Relaxed structures from a DFT study of an adlayer of NH on Al-terminated Ni2Al3(10-11)

They can include metastable forms and reference structures, such as a clean host or a free molecule. Learned potentials proposed many of the starting structures, and made any amorphous part.

A slab (Al60HNNi30), relaxed in rev-vdW-DF2 with the first 50 atoms held:
92
Lattice="11.7163 0 0 -5.5533 10.3166 0 0 0 25" pbc="T T F"
Al 5.361 1.13 6
Al 1.908 3.193 6
Al -1.546 5.256 6
Al 6.716 7.32 6
Al 3.262 9.383 6
Al 2.685 0.572 6.107
Al 8.154 1.882 6.054
Al -0.769 2.635 6.107
Al 4.7 3.946 6.054
Al 7.493 4.698 6.107
Al 1.246 6.009 6.054
Al 4.039 6.762 6.107
Al -2.208 8.072 6.054
Al 0.585 8.825 6.107
Al 6.055 10.136 6.054
Ni 9.837 0.777 7.418
Ni 6.383 2.841 7.418
Ni 2.929 4.904 7.418
Ni -0.524 6.967 7.418
Ni -3.978 9.031 7.418
Ni 7.162 0.221 7.528
Ni 3.708 2.284 7.528
Ni 0.254 4.348 7.528
Ni -3.2 6.411 7.528
Ni 5.063 8.474 7.528
Al 2.598 0.427 8.839
Al -0.856 2.49 8.839
Al 7.407 4.553 8.839
Al 3.953 6.617 8.839
Al 0.499 8.68 8.839
Al 5.391 1.179 8.892
Al 8.184 1.932 8.946
Al 1.937 3.243 8.892
Al 4.73 3.995 8.946
Al -1.517 5.306 8.892
Al 1.276 6.059 8.946
Al 6.746 7.369 8.892
Al -2.178 8.122 8.946
Al 3.292 9.433 8.892
Al 6.085 10.185 8.946
Ni 7.074 0.074 10.257
Ni 3.62 2.138 10.257
Ni 0.166 4.201 10.257
Ni -3.287 6.264 10.257
Ni 4.975 8.328 10.257
Ni 0.945 1.582 10.366
Ni 9.207 3.645 10.366
Ni 5.753 5.708 10.366
Ni 2.299 7.771 10.366
Ni -1.155 9.835 10.366
Al 8.102 1.798 11.639
Al 4.649 3.862 11.644
Al 1.196 5.923 11.645
Al -2.257 7.987 11.644
Al 6.005 10.05 11.64
Al 2.617 0.45 11.72
Al -0.844 2.511 11.705
Al 7.418 4.58 11.72
Al 3.97 6.633 11.713
Al 0.505 8.702 11.712
Al 5.415 1.218 11.766
Al 1.953 3.287 11.769
Al -1.485 5.341 11.768
Al 6.769 7.409 11.765
Al 3.313 9.469 11.766
Ni 0.827 1.397 13.197
Ni 9.101 3.453 13.199
Ni 5.653 5.518 13.203
Ni 2.199 7.604 13.189
Ni -1.275 9.656 13.205
Ni 9.87 0.831 13.269
Ni 6.42 2.926 13.271
Ni 2.975 4.987 13.266
Ni -0.473 7.047 13.267
Ni -3.92 9.103 13.27
Al 7.965 1.597 14.42
Al -0.771 2.631 14.425
Al 4.529 3.704 14.447
Al 1.121 5.798 14.423
Al -2.341 7.805 14.446
Al 5.895 9.837 14.421
Al 2.683 0.626 14.508
Al 5.309 1.128 14.47
Al 1.881 3.183 14.457
Al 7.542 4.725 14.508
Al -1.542 5.228 14.456
Al 4.089 6.818 14.477
Al 6.737 7.274 14.469
Al 0.614 8.898 14.476
Al 3.245 9.351 14.492
N 0.169 4.195 15.273
H 0.177 4.213 16.302

A slab (Al60HNNi30), relaxed in rev-vdW-DF2 with the first 50 atoms held:
92
Lattice="11.7163 0 0 -5.5533 10.3166 0 0 0 25" pbc="T T F"
Al 5.361 1.13 6
Al 1.908 3.193 6
Al -1.546 5.256 6
Al 6.716 7.32 6
Al 3.262 9.383 6
Al 2.685 0.572 6.107
Al 8.154 1.882 6.054
Al -0.769 2.635 6.107
Al 4.7 3.946 6.054
Al 7.493 4.698 6.107
Al 1.246 6.009 6.054
Al 4.039 6.762 6.107
Al -2.208 8.072 6.054
Al 0.585 8.825 6.107
Al 6.055 10.136 6.054
Ni 9.837 0.777 7.418
Ni 6.383 2.841 7.418
Ni 2.929 4.904 7.418
Ni -0.524 6.967 7.418
Ni -3.978 9.031 7.418
Ni 7.162 0.221 7.528
Ni 3.708 2.284 7.528
Ni 0.254 4.348 7.528
Ni -3.2 6.411 7.528
Ni 5.063 8.474 7.528
Al 2.598 0.427 8.839
Al -0.856 2.49 8.839
Al 7.407 4.553 8.839
Al 3.953 6.617 8.839
Al 0.499 8.68 8.839
Al 5.391 1.179 8.892
Al 8.184 1.932 8.946
Al 1.937 3.243 8.892
Al 4.73 3.995 8.946
Al -1.517 5.306 8.892
Al 1.276 6.059 8.946
Al 6.746 7.369 8.892
Al -2.178 8.122 8.946
Al 3.292 9.433 8.892
Al 6.085 10.185 8.946
Ni 7.074 0.074 10.257
Ni 3.62 2.138 10.257
Ni 0.166 4.201 10.257
Ni -3.287 6.264 10.257
Ni 4.975 8.328 10.257
Ni 0.945 1.582 10.366
Ni 9.207 3.645 10.366
Ni 5.753 5.708 10.366
Ni 2.299 7.771 10.366
Ni -1.155 9.835 10.366
Al 8.118 1.798 11.647
Al 1.184 5.932 11.636
Al -2.256 7.998 11.642
Al 5.995 10.047 11.647
Al 5.446 1.217 11.744
Al -0.852 2.515 11.706
Al 1.955 3.294 11.738
Al 4.646 3.846 11.666
Al 7.416 4.557 11.709
Al 3.971 6.651 11.719
Al 6.774 7.409 11.746
Al 0.5 8.693 11.706
Al 2.638 0.478 11.755
Al -1.503 5.348 11.787
Al 3.295 9.47 11.805
Ni 0.846 1.415 13.134
Ni 5.653 5.559 13.149
Ni 9.891 0.87 13.248
Ni 2.977 4.974 13.225
Ni 2.182 7.58 13.184
Ni -3.96 9.097 13.24
Ni 6.418 2.928 13.307
Ni 9.087 3.447 13.252
Ni -0.475 7.054 13.31
Ni -1.281 9.648 13.254
Al 5.008 1.316 14.371
Al 7.925 1.519 14.391
Al 2.054 3.078 14.411
Al 1.093 5.677 14.407
Al 6.591 7.365 14.446
Al -2.44 7.741 14.41
Al 0.662 8.98 14.397
Al -0.674 2.698 14.458
Al 4.627 3.897 14.527
Al 7.536 4.833 14.457
Al -1.543 5.216 14.508
Al 4 6.728 14.531
Al 3.406 9.272 14.515
Al 5.944 10.002 14.477
Al 2.566 0.473 14.604
N 1.884 10.179 15.344
H 1.787 10.26 16.363

A slab (Al60H3N3Ni30), relaxed in rev-vdW-DF2 with the first 50 atoms held:
96
Lattice="11.7163 0 0 -5.5533 10.3166 0 0 0 25" pbc="T T F"
Al 5.361 1.13 6
Al 1.908 3.193 6
Al -1.546 5.256 6
Al 6.716 7.32 6
Al 3.262 9.383 6
Al 2.685 0.572 6.107
Al 8.154 1.882 6.054
Al -0.769 2.635 6.107
Al 4.7 3.946 6.054
Al 7.493 4.698 6.107
Al 1.246 6.009 6.054
Al 4.039 6.762 6.107
Al -2.208 8.072 6.054
Al 0.585 8.825 6.107
Al 6.055 10.136 6.054
Ni 9.837 0.777 7.418
Ni 6.383 2.841 7.418
Ni 2.929 4.904 7.418
Ni -0.524 6.967 7.418
Ni -3.978 9.031 7.418
Ni 7.162 0.221 7.528
Ni 3.708 2.284 7.528
Ni 0.254 4.348 7.528
Ni -3.2 6.411 7.528
Ni 5.063 8.474 7.528
Al 2.598 0.427 8.839
Al -0.856 2.49 8.839
Al 7.407 4.553 8.839
Al 3.953 6.617 8.839
Al 0.499 8.68 8.839
Al 5.391 1.179 8.892
Al 8.184 1.932 8.946
Al 1.937 3.243 8.892
Al 4.73 3.995 8.946
Al -1.517 5.306 8.892
Al 1.276 6.059 8.946
Al 6.746 7.369 8.892
Al -2.178 8.122 8.946
Al 3.292 9.433 8.892
Al 6.085 10.185 8.946
Ni 7.074 0.074 10.257
Ni 3.62 2.138 10.257
Ni 0.166 4.201 10.257
Ni -3.287 6.264 10.257
Ni 4.975 8.328 10.257
Ni 0.945 1.582 10.366
Ni 9.207 3.645 10.366
Ni 5.753 5.708 10.366
Ni 2.299 7.771 10.366
Ni -1.155 9.835 10.366
Al 2.602 0.41 11.708
Al 5.386 1.255 11.748
Al 8.078 1.794 11.665
Al -0.825 2.533 11.717
Al 4.649 3.893 11.66
Al 7.405 4.572 11.72
Al 1.193 5.908 11.651
Al 3.996 6.65 11.726
Al -2.24 7.99 11.658
Al 3.33 9.469 11.733
Al 6.008 10.038 11.651
Al 1.979 3.258 11.793
Al -1.514 5.351 11.768
Al 6.793 7.414 11.757
Al 0.512 8.752 11.752
Ni 9.133 3.48 13.107
Ni 2.198 7.621 13.062
Ni 9.863 0.863 13.155
Ni 0.842 1.415 13.153
Ni 2.962 4.981 13.232
Ni -0.453 7.018 13.192
Ni 6.448 2.914 13.35
Ni 5.636 5.523 13.343
Ni -1.26 9.631 13.298
Ni -3.933 9.11 13.368
Al 2.781 0.746 14.404
Al 5.749 0.873 14.365
Al 4.461 3.558 14.407
Al 7.628 4.816 14.433
Al 6.504 7.435 14.432
Al -2.379 7.682 14.419
Al 3.12 9.449 14.384
Al 5.87 10.006 14.442
Al 1.672 3.311 14.51
Al -1.309 5.095 14.455
Al 3.926 6.795 14.467
Al 8.204 1.817 14.571
Al -0.837 2.501 14.592
Al 1.226 5.955 14.556
Al 0.576 8.615 14.641
N 4.735 8.484 15.247
N -2.802 5.984 15.345
N 3.189 2.4 15.363
H 4.777 8.49 16.276
H 3.306 2.348 16.382
H -2.874 6.056 16.367

A slab (Al60H3N3Ni30), relaxed in rev-vdW-DF2 with the first 50 atoms held:
96
Lattice="11.7163 0 0 -5.5533 10.3166 0 0 0 25" pbc="T T F"
Al 5.361 1.13 6
Al 1.908 3.193 6
Al -1.546 5.256 6
Al 6.716 7.32 6
Al 3.262 9.383 6
Al 2.685 0.572 6.107
Al 8.154 1.882 6.054
Al -0.769 2.635 6.107
Al 4.7 3.946 6.054
Al 7.493 4.698 6.107
Al 1.246 6.009 6.054
Al 4.039 6.762 6.107
Al -2.208 8.072 6.054
Al 0.585 8.825 6.107
Al 6.055 10.136 6.054
Ni 9.837 0.777 7.418
Ni 6.383 2.841 7.418
Ni 2.929 4.904 7.418
Ni -0.524 6.967 7.418
Ni -3.978 9.031 7.418
Ni 7.162 0.221 7.528
Ni 3.708 2.284 7.528
Ni 0.254 4.348 7.528
Ni -3.2 6.411 7.528
Ni 5.063 8.474 7.528
Al 2.598 0.427 8.839
Al -0.856 2.49 8.839
Al 7.407 4.553 8.839
Al 3.953 6.617 8.839
Al 0.499 8.68 8.839
Al 5.391 1.179 8.892
Al 8.184 1.932 8.946
Al 1.937 3.243 8.892
Al 4.73 3.995 8.946
Al -1.517 5.306 8.892
Al 1.276 6.059 8.946
Al 6.746 7.369 8.892
Al -2.178 8.122 8.946
Al 3.292 9.433 8.892
Al 6.085 10.185 8.946
Ni 7.074 0.074 10.257
Ni 3.62 2.138 10.257
Ni 0.166 4.201 10.257
Ni -3.287 6.264 10.257
Ni 4.975 8.328 10.257
Ni 0.945 1.582 10.366
Ni 9.207 3.645 10.366
Ni 5.753 5.708 10.366
Ni 2.299 7.771 10.366
Ni -1.155 9.835 10.366
Al 8.13 1.794 11.645
Al 1.178 5.947 11.644
Al 6.01 10.054 11.649
Al 5.466 1.212 11.718
Al -0.862 2.497 11.698
Al 1.933 3.323 11.713
Al 4.64 3.832 11.694
Al 7.428 4.57 11.722
Al 3.957 6.632 11.701
Al 6.765 7.42 11.731
Al -2.256 7.988 11.652
Al 0.509 8.698 11.706
Al 2.647 0.5 11.783
Al -1.492 5.327 11.818
Al 3.315 9.47 11.796
Ni 5.673 5.568 13.095
Ni 0.86 1.429 13.161
Ni 9.08 3.458 13.216
Ni 2.195 7.58 13.22
Ni -3.938 9.079 13.196
Ni -1.26 9.673 13.178
Ni 9.901 0.87 13.291
Ni 6.412 2.917 13.267
Ni 2.98 4.949 13.268
Ni -0.475 7.069 13.283
Al 4.861 1.403 14.271
Al 2.403 2.868 14.276
Al 7.912 1.53 14.4
Al -0.647 2.755 14.398
Al 1.048 5.618 14.385
Al 4.043 6.728 14.445
Al 6.718 7.302 14.407
Al 0.633 8.986 14.413
Al -1.704 5.321 14.537
Al -2.313 7.918 14.51
Al 3.377 9.31 14.485
Al 5.964 9.967 14.458
Al 7.452 4.685 14.564
Al 4.754 4.016 14.666
Al 2.53 0.31 14.758
N -0.178 4.403 15.346
N 5.064 8.255 15.287
N 1.875 10.171 15.364
H 5.097 8.265 16.317
H -0.043 4.35 16.363
H 1.755 10.279 16.379

A slab (Al60H3N3Ni30), relaxed in rev-vdW-DF2 with the first 50 atoms held:
96
Lattice="11.7163 0 0 -5.5533 10.3166 0 0 0 25" pbc="T T F"
Al 5.361 1.13 6
Al 1.908 3.193 6
Al -1.546 5.256 6
Al 6.716 7.32 6
Al 3.262 9.383 6
Al 2.685 0.572 6.107
Al 8.154 1.882 6.054
Al -0.769 2.635 6.107
Al 4.7 3.946 6.054
Al 7.493 4.698 6.107
Al 1.246 6.009 6.054
Al 4.039 6.762 6.107
Al -2.208 8.072 6.054
Al 0.585 8.825 6.107
Al 6.055 10.136 6.054
Ni 9.837 0.777 7.418
Ni 6.383 2.841 7.418
Ni 2.929 4.904 7.418
Ni -0.524 6.967 7.418
Ni -3.978 9.031 7.418
Ni 7.162 0.221 7.528
Ni 3.708 2.284 7.528
Ni 0.254 4.348 7.528
Ni -3.2 6.411 7.528
Ni 5.063 8.474 7.528
Al 2.598 0.427 8.839
Al -0.856 2.49 8.839
Al 7.407 4.553 8.839
Al 3.953 6.617 8.839
Al 0.499 8.68 8.839
Al 5.391 1.179 8.892
Al 8.184 1.932 8.946
Al 1.937 3.243 8.892
Al 4.73 3.995 8.946
Al -1.517 5.306 8.892
Al 1.276 6.059 8.946
Al 6.746 7.369 8.892
Al -2.178 8.122 8.946
Al 3.292 9.433 8.892
Al 6.085 10.185 8.946
Ni 7.074 0.074 10.257
Ni 3.62 2.138 10.257
Ni 0.166 4.201 10.257
Ni -3.287 6.264 10.257
Ni 4.975 8.328 10.257
Ni 0.945 1.582 10.366
Ni 9.207 3.645 10.366
Ni 5.753 5.708 10.366
Ni 2.299 7.771 10.366
Ni -1.155 9.835 10.366
Al 1.209 5.91 11.641
Al 6.006 10.06 11.644
Al 2.604 0.427 11.711
Al 5.388 1.254 11.725
Al 8.086 1.783 11.674
Al -0.829 2.518 11.699
Al 4.655 3.882 11.658
Al -1.48 5.346 11.73
Al 3.969 6.611 11.7
Al -2.259 7.985 11.667
Al 0.526 8.743 11.749
Al 1.978 3.269 11.797
Al 7.416 4.604 11.755
Al 6.76 7.431 11.752
Al 3.332 9.452 11.778
Ni 9.13 3.492 13.08
Ni 2.204 7.612 13.106
Ni 9.874 0.854 13.196
Ni 0.833 1.392 13.22
Ni -0.472 7.02 13.178
Ni -1.224 9.668 13.198
Ni 6.447 2.877 13.281
Ni 2.993 4.997 13.291
Ni 5.66 5.505 13.303
Ni -3.908 9.096 13.354
Al 5.809 0.843 14.312
Al 2.807 0.703 14.414
Al 4.505 3.555 14.414
Al -1.568 5.249 14.395
Al 4.097 6.921 14.408
Al 7.015 7.113 14.396
Al 5.813 9.774 14.392
Al -0.808 2.605 14.451
Al 1.783 3.262 14.486
Al 1.156 5.853 14.454
Al -2.192 7.909 14.539
Al 3.002 9.515 14.472
Al 8.227 1.869 14.622
Al 7.54 4.554 14.621
Al 0.538 8.586 14.67
N 0.063 4.243 15.275
N 4.521 8.603 15.332
N 3.254 2.347 15.379
H 0.054 4.279 16.304
H 3.396 2.292 16.395
H 4.63 8.567 16.354

A slab (Al60H3N3Ni30), relaxed in rev-vdW-DF2 with the first 50 atoms held:
96
Lattice="11.7163 0 0 -5.5533 10.3166 0 0 0 25" pbc="T T F"
Al 5.361 1.13 6
Al 1.908 3.193 6
Al -1.546 5.256 6
Al 6.716 7.32 6
Al 3.262 9.383 6
Al 2.685 0.572 6.107
Al 8.154 1.882 6.054
Al -0.769 2.635 6.107
Al 4.7 3.946 6.054
Al 7.493 4.698 6.107
Al 1.246 6.009 6.054
Al 4.039 6.762 6.107
Al -2.208 8.072 6.054
Al 0.585 8.825 6.107
Al 6.055 10.136 6.054
Ni 9.837 0.777 7.418
Ni 6.383 2.841 7.418
Ni 2.929 4.904 7.418
Ni -0.524 6.967 7.418
Ni -3.978 9.031 7.418
Ni 7.162 0.221 7.528
Ni 3.708 2.284 7.528
Ni 0.254 4.348 7.528
Ni -3.2 6.411 7.528
Ni 5.063 8.474 7.528
Al 2.598 0.427 8.839
Al -0.856 2.49 8.839
Al 7.407 4.553 8.839
Al 3.953 6.617 8.839
Al 0.499 8.68 8.839
Al 5.391 1.179 8.892
Al 8.184 1.932 8.946
Al 1.937 3.243 8.892
Al 4.73 3.995 8.946
Al -1.517 5.306 8.892
Al 1.276 6.059 8.946
Al 6.746 7.369 8.892
Al -2.178 8.122 8.946
Al 3.292 9.433 8.892
Al 6.085 10.185 8.946
Ni 7.074 0.074 10.257
Ni 3.62 2.138 10.257
Ni 0.166 4.201 10.257
Ni -3.287 6.264 10.257
Ni 4.975 8.328 10.257
Ni 0.945 1.582 10.366
Ni 9.207 3.645 10.366
Ni 5.753 5.708 10.366
Ni 2.299 7.771 10.366
Ni -1.155 9.835 10.366
Al 6.001 10.045 11.649
Al 2.65 0.462 11.747
Al 8.139 1.797 11.653
Al -0.849 2.552 11.747
Al 1.968 3.293 11.708
Al 4.661 3.834 11.659
Al 7.416 4.543 11.705
Al 1.167 5.922 11.66
Al 3.976 6.656 11.71
Al -2.275 8.018 11.653
Al 0.485 8.683 11.705
Al 5.456 1.21 11.75
Al -1.52 5.378 11.75
Al 6.771 7.398 11.792
Al 3.305 9.468 11.792
Ni 0.875 1.465 13.03
Ni 5.641 5.557 13.126
Ni 2.219 7.601 13.126
Ni 9.914 0.827 13.238
Ni 2.955 4.947 13.178
Ni -3.971 9.121 13.238
Ni 6.441 2.908 13.339
Ni 9.085 3.45 13.307
Ni -0.493 7.049 13.339
Ni -1.268 9.635 13.307
Al 5.048 1.291 14.393
Al 7.967 1.474 14.411
Al 1.892 3.167 14.386
Al 7.538 4.883 14.414
Al -1.256 5.056 14.393
Al -2.479 7.714 14.411
Al 0.727 8.952 14.414
Al 4.607 3.874 14.51
Al 1.228 5.893 14.511
Al 3.933 6.583 14.523
Al 6.478 7.456 14.484
Al 3.495 9.238 14.484
Al 6.078 10.175 14.53
Al 2.563 0.532 14.586
Al -0.747 2.509 14.586
N 7.955 6.545 15.371
N 4.806 8.044 15.417
N 1.993 10.107 15.371
H 8.086 6.497 16.389
H 4.862 8.14 16.438
H 1.888 10.199 16.389

A slab (Al60H5N5Ni30), relaxed in rev-vdW-DF2 with the first 50 atoms held:
100
Lattice="11.7163 0 0 -5.5533 10.3166 0 0 0 25" pbc="T T F"
Al 5.361 1.13 6
Al 1.908 3.193 6
Al -1.546 5.256 6
Al 6.716 7.32 6
Al 3.262 9.383 6
Al 2.685 0.572 6.107
Al 8.154 1.882 6.054
Al -0.769 2.635 6.107
Al 4.7 3.946 6.054
Al 7.493 4.698 6.107
Al 1.246 6.009 6.054
Al 4.039 6.762 6.107
Al -2.208 8.072 6.054
Al 0.585 8.825 6.107
Al 6.055 10.136 6.054
Ni 9.837 0.777 7.418
Ni 6.383 2.841 7.418
Ni 2.929 4.904 7.418
Ni -0.524 6.967 7.418
Ni -3.978 9.031 7.418
Ni 7.162 0.221 7.528
Ni 3.708 2.284 7.528
Ni 0.254 4.348 7.528
Ni -3.2 6.411 7.528
Ni 5.063 8.474 7.528
Al 2.598 0.427 8.839
Al -0.856 2.49 8.839
Al 7.407 4.553 8.839
Al 3.953 6.617 8.839
Al 0.499 8.68 8.839
Al 5.391 1.179 8.892
Al 8.184 1.932 8.946
Al 1.937 3.243 8.892
Al 4.73 3.995 8.946
Al -1.517 5.306 8.892
Al 1.276 6.059 8.946
Al 6.746 7.369 8.892
Al -2.178 8.122 8.946
Al 3.292 9.433 8.892
Al 6.085 10.185 8.946
Ni 7.074 0.074 10.257
Ni 3.62 2.138 10.257
Ni 0.166 4.201 10.257
Ni -3.287 6.264 10.257
Ni 4.975 8.328 10.257
Ni 0.945 1.582 10.366
Ni 9.207 3.645 10.366
Ni 5.753 5.708 10.366
Ni 2.299 7.771 10.366
Ni -1.155 9.835 10.366
Al 8.076 1.801 11.647
Al 6.02 10.028 11.647
Al 2.61 0.415 11.715
Al 5.4 1.244 11.747
Al -0.833 2.528 11.709
Al 4.639 3.887 11.664
Al 7.391 4.559 11.715
Al 1.191 5.916 11.663
Al 4.002 6.636 11.728
Al 6.798 7.408 11.747
Al -2.23 7.99 11.664
Al 0.492 8.733 11.728
Al 3.322 9.484 11.71
Al 1.967 3.265 11.792
Al -1.511 5.343 11.792
Ni 2.237 7.667 13.021
Ni 9.865 0.823 13.143
Ni 0.83 1.43 13.114
Ni 9.128 3.471 13.114
Ni 2.924 4.991 13.239
Ni -0.445 7.004 13.239
Ni 5.642 5.511 13.33
Ni -1.275 9.643 13.33
Ni 6.409 2.923 13.355
Ni -3.918 9.092 13.355
Al 2.704 0.75 14.444
Al 5.574 0.984 14.412
Al 4.421 3.596 14.441
Al 7.641 4.8 14.444
Al 6.487 7.438 14.411
Al -2.383 7.661 14.441
Al 3.26 9.378 14.361
Al 8.122 1.73 14.466
Al 1.623 3.351 14.498
Al -1.273 5.081 14.498
Al 3.93 6.74 14.504
Al 0.619 8.718 14.504
Al 5.937 10.035 14.466
Al -0.917 2.388 14.559
Al 1.318 6.13 14.602
N 4.804 8.431 15.267
N 1.695 10.289 15.267
N 3.097 2.436 15.378
N -2.777 5.945 15.377
N -0.056 3.828 15.457
H 7.231 0.02 16.294
H 4.855 8.438 16.293
H 3.24 2.389 16.394
H -2.886 6.048 16.394
H 0.019 3.954 16.471

A slab (Al60H5N5Ni30), relaxed in rev-vdW-DF2 with the first 50 atoms held:
100
Lattice="11.7163 0 0 -5.5533 10.3166 0 0 0 25" pbc="T T F"
Al 5.361 1.13 6
Al 1.908 3.193 6
Al -1.546 5.256 6
Al 6.716 7.32 6
Al 3.262 9.383 6
Al 2.685 0.572 6.107
Al 8.154 1.882 6.054
Al -0.769 2.635 6.107
Al 4.7 3.946 6.054
Al 7.493 4.698 6.107
Al 1.246 6.009 6.054
Al 4.039 6.762 6.107
Al -2.208 8.072 6.054
Al 0.585 8.825 6.107
Al 6.055 10.136 6.054
Ni 9.837 0.777 7.418
Ni 6.383 2.841 7.418
Ni 2.929 4.904 7.418
Ni -0.524 6.967 7.418
Ni -3.978 9.031 7.418
Ni 7.162 0.221 7.528
Ni 3.708 2.284 7.528
Ni 0.254 4.348 7.528
Ni -3.2 6.411 7.528
Ni 5.063 8.474 7.528
Al 2.598 0.427 8.839
Al -0.856 2.49 8.839
Al 7.407 4.553 8.839
Al 3.953 6.617 8.839
Al 0.499 8.68 8.839
Al 5.391 1.179 8.892
Al 8.184 1.932 8.946
Al 1.937 3.243 8.892
Al 4.73 3.995 8.946
Al -1.517 5.306 8.892
Al 1.276 6.059 8.946
Al 6.746 7.369 8.892
Al -2.178 8.122 8.946
Al 3.292 9.433 8.892
Al 6.085 10.185 8.946
Ni 7.074 0.074 10.257
Ni 3.62 2.138 10.257
Ni 0.166 4.201 10.257
Ni -3.287 6.264 10.257
Ni 4.975 8.328 10.257
Ni 0.945 1.582 10.366
Ni 9.207 3.645 10.366
Ni 5.753 5.708 10.366
Ni 2.299 7.771 10.366
Ni -1.155 9.835 10.366
Al 8.076 1.801 11.648
Al 6.02 10.029 11.647
Al 2.611 0.415 11.715
Al 5.4 1.244 11.746
Al -0.833 2.529 11.709
Al 4.638 3.888 11.664
Al 7.391 4.559 11.715
Al 1.192 5.916 11.663
Al 4.003 6.637 11.73
Al 6.799 7.409 11.746
Al -2.23 7.99 11.664
Al 0.492 8.732 11.728
Al 3.322 9.484 11.71
Al 1.968 3.265 11.792
Al -1.511 5.343 11.792
Ni 2.238 7.668 13.02
Ni 9.864 0.824 13.142
Ni 0.83 1.431 13.113
Ni 9.128 3.472 13.114
Ni 2.924 4.992 13.239
Ni -0.445 7.004 13.238
Ni 5.641 5.511 13.33
Ni -1.275 9.643 13.33
Ni 6.41 2.923 13.355
Ni -3.918 9.093 13.356
Al 2.704 0.75 14.445
Al 5.575 0.984 14.41
Al 4.421 3.597 14.441
Al 7.641 4.801 14.444
Al 6.485 7.438 14.409
Al -2.384 7.661 14.441
Al 3.26 9.379 14.36
Al 8.122 1.731 14.467
Al 1.624 3.352 14.496
Al -1.273 5.081 14.496
Al 3.928 6.741 14.509
Al 0.619 8.717 14.505
Al 5.936 10.035 14.466
Al -0.915 2.388 14.559
Al 1.318 6.131 14.605
N 4.803 8.434 15.267
N 1.696 10.289 15.266
N 3.097 2.436 15.377
N -2.777 5.945 15.378
N -0.055 3.829 15.456
H 7.23 0.017 16.293
H 4.855 8.446 16.294
H 3.238 2.391 16.394
H -2.883 6.048 16.395
H 0.021 3.958 16.47

A slab (Al60H5N5Ni30), relaxed in rev-vdW-DF2 with the first 50 atoms held:
100
Lattice="11.7163 0 0 -5.5533 10.3166 0 0 0 25" pbc="T T F"
Al 5.361 1.13 6
Al 1.908 3.193 6
Al -1.546 5.256 6
Al 6.716 7.32 6
Al 3.262 9.383 6
Al 2.685 0.572 6.107
Al 8.154 1.882 6.054
Al -0.769 2.635 6.107
Al 4.7 3.946 6.054
Al 7.493 4.698 6.107
Al 1.246 6.009 6.054
Al 4.039 6.762 6.107
Al -2.208 8.072 6.054
Al 0.585 8.825 6.107
Al 6.055 10.136 6.054
Ni 9.837 0.777 7.418
Ni 6.383 2.841 7.418
Ni 2.929 4.904 7.418
Ni -0.524 6.967 7.418
Ni -3.978 9.031 7.418
Ni 7.162 0.221 7.528
Ni 3.708 2.284 7.528
Ni 0.254 4.348 7.528
Ni -3.2 6.411 7.528
Ni 5.063 8.474 7.528
Al 2.598 0.427 8.839
Al -0.856 2.49 8.839
Al 7.407 4.553 8.839
Al 3.953 6.617 8.839
Al 0.499 8.68 8.839
Al 5.391 1.179 8.892
Al 8.184 1.932 8.946
Al 1.937 3.243 8.892
Al 4.73 3.995 8.946
Al -1.517 5.306 8.892
Al 1.276 6.059 8.946
Al 6.746 7.369 8.892
Al -2.178 8.122 8.946
Al 3.292 9.433 8.892
Al 6.085 10.185 8.946
Ni 7.074 0.074 10.257
Ni 3.62 2.138 10.257
Ni 0.166 4.201 10.257
Ni -3.287 6.264 10.257
Ni 4.975 8.328 10.257
Ni 0.945 1.582 10.366
Ni 9.207 3.645 10.366
Ni 5.753 5.708 10.366
Ni 2.299 7.771 10.366
Ni -1.155 9.835 10.366
Al 8.12 1.775 11.648
Al 4.622 3.865 11.648
Al 2.592 0.48 11.728
Al 5.422 1.231 11.71
Al -0.843 2.479 11.715
Al 1.947 3.308 11.747
Al 7.43 4.592 11.708
Al 1.185 5.95 11.664
Al 3.936 6.622 11.715
Al -2.263 7.979 11.663
Al 0.549 8.7 11.729
Al 3.344 9.472 11.747
Al 6.032 10.054 11.664
Al -1.486 5.329 11.792
Al 6.751 7.407 11.791
Ni -1.216 9.731 13.019
Ni 6.411 2.887 13.143
Ni 9.092 3.494 13.115
Ni 5.674 5.536 13.114
Ni -0.53 7.055 13.238
Ni -3.899 9.068 13.238
Ni 0.825 1.39 13.33
Ni 2.188 7.575 13.33
Ni 9.898 0.84 13.356
Ni 2.955 4.987 13.355
Al 5.358 1.126 14.36
Al -0.749 2.814 14.444
Al 2.121 3.047 14.411
Al 0.967 5.66 14.441
Al 4.188 6.864 14.444
Al 3.033 9.502 14.411
Al 5.88 9.725 14.441
Al 2.719 0.464 14.506
Al 8.035 1.782 14.466
Al 4.668 3.795 14.466
Al -1.83 5.416 14.496
Al 6.99 7.146 14.496
Al 0.475 8.804 14.506
Al 7.346 4.453 14.558
Al -2.135 8.194 14.604
N 6.902 0.183 15.266
N 3.795 2.036 15.266
N -0.357 4.5 15.378
N 5.486 8.01 15.377
N 8.207 5.894 15.456
H 6.953 0.193 16.293
H 3.778 2.084 16.293
H -0.216 4.454 16.395
H 5.379 8.112 16.393
H 8.284 6.023 16.47
